Relaxed structures from a DFT study of these cases:
- an O vacancy with 2 N in place of 2 O beside it near the interface of amorphous SiO2 on amorphous InGaZnO4
- an O vacancy near the interface of amorphous SiO2 on amorphous InGaZnO4

They can include metastable forms and reference structures, such as a clean host or a free molecule. Learned potentials proposed many of the starting structures, and made any amorphous part.

A periodic cell (Ga20In20N2O147Si35Zn20, charge +3, net moment 1 μB), relaxed in r2SCAN:
244
Lattice="11 0 0 0 11 0 0 0 26.3236" pbc="T T T"
Si 9.326 10.084 0.105
O 7.634 9.962 0.194
O 4.712 10.234 0.188
O 6.724 1.869 0.421
O 9.774 0.54 0.522
O 1.598 7.434 0.518
Zn 8.825 2.129 0.626
O 4.661 3.74 0.592
Zn 0.489 5.766 0.56
Ga 6.278 0.134 0.735
O 2.176 2.469 0.748
O 2.028 10.36 0.813
In 5.451 5.781 0.916
O 9.583 5.971 1.023
O 10.035 9.019 1.137
O 6.688 7.452 1.163
Ga 0.951 8.754 1.832
In 8.678 7.559 1.881
Zn 3.027 3.874 1.951
In 1.835 0.991 2.181
O 9.059 3.212 2.209
O 1.094 4.726 2.189
O 6.043 10.822 2.517
Zn 4.568 9.437 2.59
O 4.324 5.441 2.665
O 2.74 8.489 2.818
Ga 10.712 3.631 2.852
O 10.993 7.507 3.049
O 6.024 2.877 3.19
O 0.716 10.259 3.16
O 3.47 10.978 3.297
O 0.465 2.044 3.383
Zn 7.863 2.483 3.483
O 3.16 2.588 3.461
O 8.195 8.592 3.646
Zn 3.699 7.025 3.703
Ga 5.563 4.553 3.77
Zn 0.839 5.942 3.844
O 7.018 5.696 3.887
Zn 7.362 10.291 3.875
In 4.993 1.252 3.974
Ga 2.245 9.859 4.139
O 8.517 0.83 4.288
O 5.165 8.29 4.254
O 10.385 4.56 4.482
In 10.634 0.636 4.689
In 9.999 8.242 4.732
Zn 6.859 7.469 4.842
O 2.438 6.191 4.911
Ga 2.543 2.257 5.16
In 8.433 5.003 5.291
O 6.103 10.89 5.277
O 1.743 0.613 5.441
O 4.787 4.639 5.433
O 7.316 3.223 5.606
O 2.748 9.056 5.689
O 8.6 7.028 5.825
O 10.666 9.856 5.777
O 4.247 1.929 5.918
O 0.198 7.04 6.042
Zn 4.929 9.332 5.961
O 1.859 3.608 6.306
Zn 10.85 3.69 6.295
Ga 3.183 5.055 6.261
In 7.912 1.307 6.383
O 10.08 1.894 6.358
Ga 1.906 7.572 6.46
Ga 5.649 3.578 6.72
O 6.22 8.027 6.914
O 9.434 4.83 7.221
In 1.986 10.539 7.269
O 3.062 6.475 7.412
Ga 10.003 6.689 7.446
O 8.253 10.558 7.411
Ga 4.511 1.042 7.638
O 6.149 1.906 7.622
Zn 10.098 9.81 7.623
O 4.274 10.218 7.567
O 6.562 4.979 7.682
O 3.986 3.953 7.839
Ga 7.523 8.932 7.852
O 1.525 8.674 8.082
O 2.726 1.327 8.249
Ga 2.312 3.135 8.316
O 9.196 8.157 8.286
Zn 10.314 1.691 8.362
Zn 5.671 6.706 8.356
Ga 8.005 4.143 8.498
O 0.281 0.024 8.564
O 8.45 2.313 8.598
O 0.479 3.297 8.747
O 0.408 6.229 8.682
In 2.299 7.1 9.348
Ga 6.77 1.593 9.472
O 4.361 7.751 9.458
Ga 10.802 4.805 9.607
O 6.902 9.3 9.566
O 5.013 0.81 9.673
Zn 4.678 4.251 9.733
O 8.955 5.034 9.812
In 4.804 9.712 9.833
O 6.427 3.409 9.978
Zn 0.871 9.799 10.078
O 2.968 3.21 10.151
O 6.337 6.322 10.39
O 3.45 5.672 10.541
In 2.949 1.253 10.667
O 2.78 10.232 10.673
In 8.465 9.669 10.855
O 7.554 0.882 11.04
Ga 8.021 6.122 11.062
O 1.401 8.139 11.053
O 10.333 10.583 11.13
O 0.419 5.123 11.329
Ga 4.78 6.836 11.295
Zn 2.244 4.404 11.513
O 9.102 7.552 11.532
In 7.462 3.09 11.771
Ga 10.617 1.191 11.943
O 9.506 2.607 11.856
O 4.807 8.69 11.937
O 1.246 1.98 12.065
O 8.079 4.923 12.446
In 0.23 7.105 12.393
Zn 10.018 4.321 12.485
O 3.583 1.142 12.644
In 2.754 9.073 12.711
O 7.641 9.596 12.769
Zn 7.569 0.5 13.044
O 5.878 2.574 12.98
O 4.561 6.165 13.03
O 2.58 4.36 13.43
Si 4.929 1.337 13.471
O 2.145 7.05 13.462
Zn 8.617 8.022 13.485
Ga 5.831 9.053 13.509
O 10.375 8.777 13.576
O 5.767 10.985 13.558
O 10.326 5.811 13.758
O 1.433 10.334 13.761
O 10.203 0.703 13.882
In 2.273 2.281 13.945
Si 3.218 5.851 13.872
N 6.957 7.577 14.336
Si 10.941 10.117 14.284
O 7.943 1.897 14.464
O 4.129 9.129 14.488
O 10.09 3.425 14.667
O 4.421 1.947 14.888
Si 9.512 1.918 14.892
O 6.193 5.034 15.013
Si 10.01 5.048 15.14
In 6.186 3.063 15.197
O 3.46 5.755 15.494
Si 7.034 6.285 15.537
O 1.705 1.897 15.819
N 8.516 5.469 15.831
O 10.418 10.012 15.819
Si 4.084 9.646 16.04
O 0.189 5.328 16.163
O 5.442 10.511 16.256
O 9.745 1.444 16.402
O 2.779 10.516 16.395
O 7.924 10.673 16.716
O 4.592 3.791 16.912
O 6.57 7.067 16.87
Si 9.525 10.883 16.861
Si 2.332 0.974 16.984
Si 3.638 5.147 16.981
O 4.238 8.415 17.059
O 6.227 1.821 17.183
Si 6.487 0.15 17.274
O 2.215 4.752 17.643
Si 0.671 5.268 17.693
O 3.636 1.529 17.811
Si 5.294 7.447 17.804
Si 4.866 2.525 17.905
O 4.446 6.087 18.02
O 1.216 0.842 18.13
O 0.586 6.78 18.268
O 9.973 10.574 18.359
O 10.703 4.292 18.531
O 6.262 10.755 18.813
Si 0 0.575 19.138
O 5.905 8.144 19.136
O 10.104 1.889 19.427
O 5.283 2.997 19.372
O 2.58 7.903 19.6
Si 1.107 7.236 19.724
Si 10.408 3.407 19.857
Si 5.817 9.603 19.88
O 4.264 9.793 20.282
O 0.145 8.316 20.448
O 3.161 4.055 20.454
O 0.543 10.926 20.489
O 1.217 5.9 20.62
Si 4.722 3.771 20.684
O 9.175 4.017 20.731
O 0.736 3.345 20.765
O 5.426 5.215 20.884
Si 3.327 8.614 20.857
Si 1.781 4.492 21.15
O 6.661 9.734 21.237
Si 0.667 9.574 21.351
O 4.133 7.474 21.673
O 2.199 9.287 21.79
O 4.955 2.879 22.001
Si 5.11 6.264 22.08
Si 8.843 3.889 22.313
O 7.53 2.99 22.547
O 6.537 6.885 22.455
O 1.951 4.64 22.737
O 10.843 9.755 22.7
Si 6.747 10.304 22.773
O 6.078 0.767 22.912
O 8.946 7.977 22.872
Si 6.108 2.363 23.011
O 10.169 3.322 23.04
O 8.336 10.541 23.028
O 8.591 5.337 23.064
O 4.437 5.437 23.331
Si 7.912 6.815 23.253
Si 9.447 9.439 23.394
Si 2.98 4.975 23.917
O 6.101 9.308 23.851
O 5.763 2.841 24.527
Si 10.596 3.363 24.603
O 2.434 6.269 24.741
O 3.011 3.616 24.814
O 0.761 2.276 24.851
O 7.635 6.878 24.863
O 9.699 9.473 24.982
O 2.858 9.03 25.086
O 3.012 0.854 25.176
O 10.932 4.862 25.185
Si 2.27 2.305 25.449
O 9.161 3.111 25.363
In 8.743 5.211 25.648
In 6.238 8.403 25.64
Si 2.8 7.515 25.707
Si 3.135 10.404 25.93
Si 5.951 3.184 26.093
O 4.358 7.251 26.189
O 6.901 4.508 26.315

A periodic cell (Ga20In20N2O147Si35Zn20, charge +3, net moment 1 μB), relaxed in r2SCAN:
244
Lattice="11 0 0 0 11 0 0 0 26.3236" pbc="T T T"
Si 9.306 10.101 0.099
O 4.728 10.29 0.105
O 7.622 9.988 0.215
O 9.772 0.571 0.449
O 6.726 1.902 0.41
Zn 0.476 5.807 0.532
O 1.581 7.488 0.53
Zn 8.832 2.164 0.569
O 4.657 3.767 0.554
Ga 6.262 0.169 0.724
O 2.173 2.518 0.716
O 2.067 10.415 0.812
In 5.433 5.804 0.901
O 9.572 6.019 0.993
O 6.695 7.46 1.124
O 10.019 9.072 1.168
Zn 3.021 3.896 1.933
In 8.664 7.59 1.876
Ga 0.938 8.788 1.851
In 1.87 1.03 2.174
O 9.059 3.228 2.168
O 1.068 4.753 2.17
O 6.024 10.829 2.503
Zn 4.574 9.437 2.638
O 4.299 5.446 2.659
Ga 10.697 3.645 2.844
O 2.732 8.507 2.836
O 10.97 7.534 3.078
O 0.725 10.293 3.142
O 6.003 2.893 3.184
O 3.478 10.987 3.335
O 0.472 2.068 3.366
Zn 7.847 2.506 3.435
O 3.148 2.604 3.456
Zn 3.661 7.023 3.714
O 8.151 8.609 3.65
Ga 5.527 4.558 3.783
Zn 0.813 5.942 3.812
Zn 7.384 10.344 3.845
O 6.99 5.681 3.906
In 5.002 1.262 3.994
O 8.541 0.873 4.236
Ga 2.229 9.881 4.155
O 5.149 8.253 4.258
O 10.354 4.568 4.485
In 10.628 0.651 4.661
Zn 6.829 7.476 4.827
In 9.958 8.209 4.772
O 2.384 6.193 4.922
Ga 2.519 2.258 5.157
In 8.402 4.98 5.343
O 6.156 10.958 5.285
O 1.725 0.613 5.441
O 4.76 4.654 5.463
O 7.274 3.217 5.612
O 2.64 9.048 5.71
O 10.567 9.871 5.75
O 8.496 7.023 5.758
O 4.227 1.952 5.925
Zn 5.024 9.379 5.955
O 0.124 7.014 6.135
In 7.87 1.273 6.349
O 10.062 1.906 6.329
O 1.837 3.596 6.323
Zn 10.823 3.702 6.301
Ga 3.136 5.03 6.264
Ga 1.855 7.552 6.457
Ga 5.638 3.568 6.732
O 6.223 8.027 6.962
O 9.407 4.844 7.284
In 1.979 10.522 7.272
O 2.976 6.432 7.423
O 4.222 10.226 7.548
O 8.164 10.561 7.495
Ga 4.492 1.053 7.631
O 6.13 1.903 7.638
Ga 10.058 6.625 7.615
Zn 10.017 9.847 7.599
O 6.547 4.942 7.743
O 3.976 3.943 7.907
Ga 7.522 8.896 7.947
O 1.49 8.636 8.141
O 2.727 1.325 8.28
Zn 10.315 1.691 8.335
Zn 5.679 6.657 8.334
O 9.208 8.132 8.268
Ga 2.325 3.124 8.393
O 0.268 0.024 8.48
O 8.466 2.273 8.541
Ga 7.95 4.078 8.64
O 0.503 3.257 8.819
O 0.376 6.136 8.874
In 2.282 7.016 9.358
O 4.345 7.711 9.421
Ga 6.827 1.524 9.46
O 5.027 0.779 9.671
O 6.85 9.192 9.659
In 4.747 9.696 9.673
Zn 4.814 4.155 9.767
Ga 10.779 4.668 9.788
Zn 0.785 9.633 9.915
O 6.588 3.339 10.033
O 8.945 4.957 9.954
O 3.019 3.147 10.262
O 6.313 6.258 10.416
O 2.667 10.177 10.54
O 3.541 5.647 10.564
In 3.051 1.174 10.687
O 7.599 0.754 10.987
O 10.268 10.347 10.961
O 1.36 8.032 11.061
In 8.286 9.657 11.096
Ga 7.951 5.956 11.193
Ga 4.786 6.911 11.211
O 0.525 4.983 11.458
O 9.759 2.547 11.563
Zn 2.471 4.421 11.607
O 8.948 7.448 11.645
Ga 10.502 0.905 11.9
In 7.719 2.715 11.93
O 4.727 8.736 11.876
O 1.168 1.767 12.337
In 0.186 6.966 12.399
O 7.546 4.759 12.549
O 3.748 0.618 12.586
O 5.591 2.701 12.568
In 2.654 9.109 12.558
Zn 0.083 3.507 12.652
O 4.533 6.124 13.112
O 7.483 9.345 13.125
Ga 5.649 9.527 13.319
Si 4.9 1.469 13.407
O 9.854 0.19 13.532
O 2.439 4.513 13.491
O 2.145 7.187 13.495
O 6.037 0.332 13.618
In 5.755 4.5 13.588
Zn 8.635 7.783 13.607
O 10.419 8.562 13.675
O 10.025 5.903 13.753
O 1.371 10.306 13.768
Si 3.071 5.931 13.978
Zn 7.915 0.247 14.144
In 2.182 1.362 14.165
O 8.064 2.259 14.171
Si 10.819 10.017 14.206
O 10.522 3.459 14.546
O 4.228 9.172 14.459
O 4.096 2.097 14.625
N 7.756 6.806 14.967
Si 10.185 5.039 15.073
Si 9.09 2.85 15.264
O 6.071 4.792 15.525
O 3.413 5.833 15.562
O 10.433 10.191 15.771
N 8.751 4.458 15.868
O 1.686 1.23 16.094
Si 7.389 5.47 16.089
O 0.246 5.635 16.087
Si 4.374 9.436 16.085
O 5.469 10.614 16.176
O 9.626 1.748 16.309
O 7.939 10.892 16.342
Si 9.537 0.166 16.702
O 5.11 8.154 16.741
O 3.017 9.992 16.76
O 4.219 3.662 16.994
Si 3.588 5.141 17.041
Si 6.534 0.23 17.194
Si 2.473 0.48 17.276
O 6.242 1.821 17.296
O 7.05 6.331 17.417
O 2.13 5.004 17.731
Si 0.609 5.517 17.664
O 3.758 1.259 17.902
Si 4.831 2.465 17.875
Si 5.685 7.142 17.883
O 4.511 6.046 18.026
O 9.86 10.807 18.22
O 0.468 7.013 18.254
O 1.416 0.333 18.493
O 10.608 4.53 18.456
O 6.57 10.519 18.636
Si 10.966 0.574 19.159
O 10.329 2.051 19.172
O 6.099 7.985 19.203
O 5.227 3.027 19.343
O 2.573 8.054 19.473
Si 10.423 3.546 19.735
Si 1.109 7.394 19.681
Si 6.005 9.518 19.792
O 4.431 9.79 20.066
O 3.151 4.12 20.48
O 0.168 8.433 20.471
Si 4.716 3.817 20.648
O 9.139 3.994 20.636
O 1.282 6.053 20.552
O 0.086 0.024 20.66
O 0.705 3.533 20.696
Si 3.365 8.761 20.701
O 5.401 5.281 20.839
Si 1.777 4.633 21.114
O 6.756 9.754 21.189
Si 0.65 9.693 21.381
O 4.085 7.585 21.576
O 2.265 9.594 21.558
O 4.975 2.938 21.979
Si 5.059 6.362 22.002
Si 8.839 3.929 22.229
O 6.489 6.972 22.4
O 7.55 3.016 22.512
O 1.886 4.77 22.713
Si 6.848 10.344 22.719
O 6.147 0.796 22.845
O 8.942 8.002 22.83
O 10.982 9.651 22.836
O 8.556 5.388 22.936
Si 6.128 2.394 22.967
O 10.169 3.399 22.983
O 8.448 10.574 22.969
Si 7.877 6.854 23.175
O 4.378 5.551 23.263
Si 9.498 9.427 23.395
O 6.21 9.364 23.819
Si 2.947 5.053 23.88
O 5.782 2.853 24.495
Si 10.586 3.431 24.545
O 0.752 2.351 24.816
O 3.001 3.673 24.754
O 2.414 6.311 24.771
O 7.6 6.884 24.792
O 9.643 9.422 25
O 2.99 0.907 25.139
O 10.902 4.933 25.143
O 2.842 9.075 25.075
O 9.157 3.169 25.32
Si 2.264 2.366 25.412
In 8.72 5.269 25.614
In 6.245 8.439 25.605
Si 2.788 7.569 25.717
Si 3.14 10.46 25.9
Si 5.953 3.21 26.061
O 4.348 7.306 26.196
O 6.896 4.538 26.296

A periodic cell (Ga20In20N2O147Si35Zn20, charge +4), relaxed in r2SCAN:
244
Lattice="11 0 0 0 11 0 0 0 26.3236" pbc="T T T"
Si 9.278 10.134 0.086
O 7.587 10.016 0.201
O 4.621 10.319 0.373
O 9.728 0.589 0.512
O 6.711 1.942 0.473
O 1.562 7.515 0.534
O 4.629 3.8 0.618
Zn 0.48 5.836 0.556
Zn 8.802 2.184 0.73
O 2.078 2.603 0.743
Ga 6.279 0.207 0.775
O 1.9 10.454 0.791
In 5.463 5.827 0.917
O 9.585 6.02 1.068
O 9.996 9.081 1.129
O 6.773 7.446 1.203
Ga 0.855 8.9 1.815
Zn 2.997 4.015 1.907
In 8.74 7.605 2.036
In 1.752 1.128 2.147
O 9.122 3.211 2.313
O 1.085 4.89 2.252
Zn 4.464 9.605 2.415
O 6.091 10.991 2.571
O 4.343 5.554 2.68
O 2.472 8.62 2.843
Ga 10.701 3.817 2.959
O 0.628 10.5 3.145
O 3.404 0.099 3.175
O 6.078 3.099 3.192
O 10.781 7.666 3.158
O 3.206 2.721 3.352
Zn 3.529 7.141 3.527
O 0.606 2.303 3.586
Zn 7.887 2.692 3.659
In 4.948 1.444 3.762
Ga 5.585 4.731 3.826
O 8.135 8.702 3.82
Zn 0.746 6.138 3.886
O 4.992 8.415 3.905
O 7.107 5.819 4.017
Zn 7.292 10.463 4.035
Ga 2.178 10.04 4.136
O 8.53 0.943 4.377
O 10.263 4.808 4.536
Zn 6.62 7.608 4.557
In 10.664 0.75 4.681
O 2.398 6.343 4.898
In 9.94 8.389 4.944
Ga 2.465 2.426 5.008
O 5.745 0.075 5.3
O 1.906 0.709 5.409
O 4.869 4.926 5.521
O 7.358 3.311 5.643
O 4.333 2.299 5.746
In 8.298 5.259 5.653
O 2.725 9.172 5.662
Zn 4.811 9.3 5.715
O 10.878 9.981 5.809
O 1.901 3.745 6.202
Zn 10.911 3.887 6.206
Ga 3.144 5.139 6.161
O 0.259 7.181 6.189
O 10.258 2.037 6.337
O 8.653 7.328 6.355
In 8.109 1.444 6.45
Ga 1.986 7.697 6.495
O 6.1 7.987 6.541
Ga 5.637 3.621 6.712
Ga 4.743 0.893 6.906
O 8.282 10.387 6.959
O 9.581 4.938 7.331
In 2.086 10.66 7.282
O 3.208 6.547 7.375
Ga 7.644 8.687 7.45
O 4.339 10.184 7.467
O 6.186 1.815 7.607
O 6.721 5.018 7.61
Zn 10.118 10.06 7.608
Zn 5.319 6.63 7.748
Ga 10.191 6.8 7.67
O 4.155 4.096 7.968
O 3.147 1.333 8.122
O 1.769 8.736 8.213
Zn 10.575 1.875 8.321
O 8.611 2.305 8.426
O 0.423 0.147 8.524
Ga 2.685 3.05 8.519
O 9.537 8.379 8.535
Ga 8.078 4.129 8.599
O 0.57 6.208 8.843
O 0.839 3.299 8.882
O 7.013 9.047 9.169
Ga 6.876 1.533 9.335
In 2.427 7.055 9.433
O 4.555 7.612 9.377
In 4.937 9.621 9.395
Ga 10.983 4.723 9.718
O 6.744 3.317 9.945
Zn 5.022 4.294 9.9
O 9.13 4.934 9.887
Zn 1.109 9.73 9.992
O 5.42 0.487 10.146
O 3.387 3.085 10.347
In 8.806 9.138 10.407
O 7.987 0.735 10.626
O 3.001 10.134 10.646
O 3.589 5.687 10.736
O 6.406 5.916 10.698
In 3.422 1.114 10.92
O 10.527 10.333 10.998
Ga 4.973 6.906 11.118
Ga 8.135 5.816 11.249
O 1.517 8.051 11.157
O 0.606 4.992 11.461
O 9.865 2.493 11.556
Zn 2.461 4.303 11.595
O 9.242 7.262 11.552
Ga 10.801 0.961 11.748
Zn 6.69 10.931 11.747
In 7.798 2.685 11.821
O 1.482 1.696 11.996
O 4.782 8.414 12.14
O 7.564 9.299 12.076
O 5.971 1.887 12.309
O 8.251 4.538 12.537
In 0.28 6.98 12.466
Zn 10.232 4.128 12.567
In 2.78 8.999 12.704
O 3.756 0.86 13.061
Zn 8.583 8.171 13.342
O 2.664 4.138 13.545
O 2.26 6.817 13.47
O 10.38 8.762 13.463
Si 5.27 1.17 13.586
O 6.032 10.709 13.591
O 10.318 0.654 13.745
O 4.71 5.964 13.668
Ga 5.722 8.843 13.733
O 10.197 5.807 13.849
O 1.478 10.238 13.808
In 2.229 1.994 13.926
O 8.028 2.013 14.149
Si 3.102 5.609 14.15
Si 10.943 10.072 14.223
N 7.078 7.702 14.371
O 10.196 3.349 14.541
O 5.72 5.272 14.49
O 4.044 9.081 14.591
Si 9.536 1.841 14.676
O 5.17 2.147 14.837
Si 9.728 4.917 15.113
In 6.757 3.291 15.327
Si 6.856 6.289 15.302
N 8.027 5.019 15.495
O 3.169 5.642 15.745
O 10.337 9.974 15.722
O 1.946 1.947 15.869
Si 4.004 9.622 16.14
O 9.668 1.411 16.217
O 10.752 5.211 16.296
O 5.333 10.545 16.302
O 2.688 10.473 16.502
O 6.277 6.78 16.733
O 7.859 10.661 16.671
Si 9.461 10.87 16.76
O 4.485 3.772 17.049
Si 2.364 0.97 17.081
O 4.176 8.371 17.12
Si 3.425 5.023 17.215
Si 6.449 0.138 17.298
O 6.276 1.815 17.303
O 1.954 4.642 17.771
Si 0.411 5.199 17.762
Si 5.171 7.317 17.823
O 3.703 1.426 17.894
Si 4.889 2.491 17.971
O 1.17 0.985 18.146
O 4.229 6.047 18.18
O 9.972 10.604 18.244
O 0.403 6.737 18.28
O 10.471 4.259 18.655
O 6.272 10.642 18.813
Si 10.95 0.578 19.111
O 5.915 8.027 19.083
O 10.014 1.831 19.504
O 5.255 2.956 19.457
O 2.441 7.858 19.566
Si 0.971 7.193 19.721
Si 5.774 9.489 19.847
Si 10.288 3.346 19.968
O 4.199 9.682 20.157
O 0.517 10.857 20.411
O 3.091 4.036 20.479
O 0.033 8.272 20.477
O 1.111 5.859 20.61
Si 4.652 3.743 20.737
O 0.645 3.323 20.84
O 9.04 3.931 20.827
Si 3.239 8.557 20.797
O 5.384 5.175 20.922
Si 1.705 4.479 21.173
Si 0.603 9.543 21.33
O 6.532 9.637 21.255
O 4.072 7.434 21.612
O 2.142 9.249 21.755
O 4.843 2.872 22.075
Si 5.07 6.264 22.079
Si 8.733 3.854 22.407
O 6.493 6.902 22.451
O 7.425 2.966 22.676
O 10.781 9.787 22.675
O 1.909 4.705 22.752
Si 6.652 10.264 22.768
O 5.976 0.727 22.891
O 8.918 7.965 22.877
O 8.247 10.513 22.984
Si 5.994 2.318 23.063
O 10.074 3.305 23.116
O 8.515 5.325 23.119
Si 7.865 6.82 23.256
O 4.409 5.478 23.359
Si 9.388 9.45 23.368
Si 2.943 5.042 23.928
O 6.032 9.311 23.905
O 5.637 2.754 24.589
Si 10.566 3.397 24.651
O 0.74 2.309 24.841
O 2.974 3.689 24.832
O 2.433 6.34 24.774
O 7.606 6.91 24.871
O 9.629 9.519 24.963
O 2.867 9.104 25.129
O 3.012 0.936 25.236
O 10.919 4.914 25.191
Si 2.237 2.38 25.455
O 9.172 3.181 25.489
In 8.721 5.28 25.696
Si 2.789 7.585 25.747
In 6.282 8.412 25.684
Si 3.077 10.48 25.98
Si 5.901 3.214 26.108
O 6.849 4.551 26.246
O 4.345 7.335 26.271

A periodic cell (Ga20In20N2O147Si35Zn20, charge +4), relaxed in r2SCAN:
244
Lattice="11 0 0 0 11 0 0 0 26.3236" pbc="T T T"
Si 9.303 10.089 0.105
O 4.72 10.262 0.145
O 7.618 9.969 0.178
O 6.727 1.895 0.439
O 9.741 0.555 0.526
O 1.548 7.479 0.529
Zn 8.823 2.161 0.647
O 4.646 3.751 0.589
Zn 0.448 5.801 0.565
Ga 6.278 0.157 0.727
O 2.169 2.503 0.742
O 2.053 10.394 0.826
In 5.408 5.8 0.901
O 9.533 6.03 0.992
O 6.6 7.503 1.188
O 9.997 9.047 1.177
In 8.596 7.589 1.873
Ga 0.939 8.771 1.857
Zn 3.031 3.881 1.952
In 1.898 1.012 2.192
O 9.069 3.232 2.229
O 1.081 4.748 2.184
O 6.071 10.811 2.507
Zn 4.626 9.4 2.616
O 4.32 5.43 2.681
O 2.766 8.477 2.828
Ga 10.725 3.638 2.876
O 0.021 7.523 3.095
O 6.033 2.884 3.197
O 0.755 10.267 3.164
O 3.52 10.954 3.321
O 0.492 2.052 3.37
Zn 7.877 2.53 3.533
O 3.17 2.573 3.46
Zn 3.701 7.01 3.725
O 8.189 8.598 3.667
Ga 5.573 4.559 3.782
Zn 0.869 5.94 3.826
Zn 7.431 10.331 3.846
O 7.037 5.676 3.925
In 5.037 1.238 3.98
Ga 2.281 9.838 4.141
O 8.587 0.855 4.264
O 5.173 8.25 4.252
O 10.402 4.576 4.51
In 10.687 0.62 4.664
In 10.005 8.198 4.782
Zn 6.866 7.464 4.853
O 2.435 6.182 4.951
Ga 2.569 2.243 5.173
O 6.2 10.931 5.274
O 1.779 0.593 5.44
In 8.443 5.006 5.378
O 4.804 4.623 5.465
O 7.365 3.195 5.589
O 2.669 9.033 5.719
O 8.568 7.035 5.817
O 10.57 9.868 5.784
O 4.279 1.925 5.921
Zn 5.053 9.352 5.933
O 0.191 7.036 6.174
O 10.164 1.897 6.331
O 1.904 3.578 6.344
Zn 10.897 3.71 6.29
Ga 3.193 5.01 6.283
In 7.965 1.256 6.356
Ga 1.925 7.528 6.48
Ga 5.697 3.542 6.72
O 6.246 7.984 6.918
O 9.49 4.837 7.306
In 2.042 10.514 7.265
O 3.026 6.405 7.458
O 4.286 10.185 7.537
O 8.18 10.556 7.548
Ga 4.555 1.009 7.612
O 6.195 1.857 7.586
Ga 10.101 6.644 7.626
Zn 10.058 9.868 7.642
O 6.644 4.942 7.66
O 4.065 3.934 7.929
Ga 7.558 8.848 7.88
O 1.599 8.649 8.21
O 2.813 1.295 8.3
Zn 10.43 1.711 8.334
Zn 5.702 6.617 8.299
O 9.258 8.152 8.307
Ga 2.431 3.095 8.437
O 0.349 0.025 8.491
O 8.566 2.249 8.459
Ga 8.031 4.058 8.573
O 0.614 3.264 8.866
O 0.398 6.164 8.928
Ga 6.915 1.435 9.354
In 2.335 6.991 9.406
O 4.413 7.646 9.454
O 6.885 9.051 9.603
O 5.129 0.709 9.656
In 4.824 9.627 9.674
Zn 4.92 4.151 9.796
Ga 10.826 4.666 9.802
O 6.685 3.275 9.892
Zn 0.973 9.615 9.947
O 8.984 4.847 9.981
O 3.161 3.112 10.295
O 6.301 6.06 10.413
O 3.521 5.627 10.632
O 2.861 10.149 10.657
O 7.777 0.66 10.815
In 3.239 1.146 10.76
In 8.451 9.539 10.884
O 10.435 10.289 10.927
O 1.46 8.026 11.134
Ga 7.966 5.875 11.195
Ga 4.836 6.815 11.242
O 9.89 2.457 11.439
O 0.526 4.984 11.517
O 9.004 7.361 11.548
Zn 2.438 4.366 11.585
In 7.867 2.684 11.668
Ga 10.702 0.847 11.862
O 4.808 8.495 12.068
O 1.266 1.854 12.3
O 5.831 2.364 12.264
In 0.162 6.991 12.397
O 7.593 4.612 12.512
Zn 0.036 3.466 12.629
In 2.755 9.018 12.726
O 3.726 0.818 12.812
O 7.651 9.428 12.826
O 4.6 5.685 13.178
Si 5.168 1.357 13.367
O 9.948 0.234 13.468
O 2.205 6.892 13.467
In 5.892 4.09 13.617
O 2.429 4.215 13.552
Zn 8.564 7.785 13.556
Ga 5.845 9.067 13.599
O 6.027 0.05 13.739
Zn 7.972 0.183 13.661
O 10.379 8.557 13.659
O 1.384 10.247 13.71
O 9.808 6.027 13.762
O 7.982 2.172 13.993
Si 3.135 5.667 13.987
In 2.464 2.04 14.068
Si 10.858 10.016 14.165
N 6.806 7.581 14.44
O 4.744 2.476 14.497
O 10.378 3.507 14.513
O 4.107 9.188 14.51
Si 9.954 5.075 15.008
Si 8.967 2.744 15.116
O 7.148 4.93 15.364
N 8.467 4.374 15.649
O 3.515 5.68 15.57
Si 6.753 6.537 15.654
O 10.405 10.212 15.719
O 1.919 1.906 15.95
O 10.931 5.604 16.133
Si 4.048 9.638 16.091
O 9.503 1.707 16.204
O 5.348 10.559 16.305
O 7.862 10.771 16.42
O 2.734 10.458 16.528
Si 9.442 0.119 16.647
O 4.48 3.78 17.019
O 4.263 8.343 17.022
Si 2.399 0.945 17.15
Si 3.482 5.042 17.084
Si 6.491 0.166 17.242
O 6.365 6.737 17.153
O 6.275 1.777 17.334
O 1.964 4.697 17.51
Si 0.519 5.427 17.64
O 3.732 1.459 17.933
Si 4.944 2.522 17.936
Si 5.061 7.356 18
O 1.221 0.899 18.239
O 4.102 6.075 18.175
O 0.68 6.932 18.202
O 9.834 10.855 18.169
O 10.483 4.567 18.523
O 6.479 10.522 18.721
Si 10.862 0.728 19.081
O 10.037 2.097 19.313
O 5.743 8.053 19.279
O 5.33 3.07 19.406
O 2.643 8.117 19.561
Si 1.209 7.362 19.667
Si 10.28 3.6 19.815
Si 5.872 9.586 19.892
O 4.348 9.956 20.296
O 3.093 3.935 20.419
O 0.189 8.375 20.406
O 0.199 0.011 20.469
O 1.403 6.017 20.524
O 0.612 3.543 20.704
Si 4.676 3.82 20.675
O 9.063 4.138 20.756
O 5.211 5.344 20.857
Si 3.331 8.832 20.857
Si 1.775 4.56 21.091
O 6.725 9.72 21.244
Si 0.586 9.687 21.295
O 4.058 7.666 21.734
O 2.163 9.583 21.67
O 4.948 2.992 22.031
Si 4.998 6.392 22.075
Si 8.793 3.946 22.34
O 6.478 6.915 22.417
O 7.518 3.006 22.586
O 1.924 4.708 22.687
O 10.819 9.734 22.692
O 6.052 0.797 22.845
Si 6.74 10.335 22.768
O 8.886 8.001 22.898
Si 6.081 2.391 23.007
O 10.137 3.386 23.04
O 8.516 5.372 23.142
O 8.32 10.575 23.089
O 4.366 5.564 23.346
Si 7.821 6.863 23.266
Si 9.428 9.452 23.409
O 6.062 9.349 23.836
Si 2.919 5.04 23.899
O 5.739 2.825 24.54
Si 10.578 3.395 24.598
O 2.338 6.308 24.748
O 0.746 2.315 24.845
O 2.972 3.675 24.794
O 7.527 6.926 24.875
O 9.717 9.475 24.998
O 2.827 9.065 25.084
O 2.999 0.895 25.17
O 10.894 4.901 25.186
Si 2.259 2.349 25.44
O 9.159 3.14 25.39
In 8.697 5.258 25.608
In 6.148 8.451 25.637
Si 2.743 7.55 25.705
Si 3.129 10.442 25.918
Si 5.941 3.195 26.095
O 4.297 7.264 26.183
O 6.88 4.532 26.312
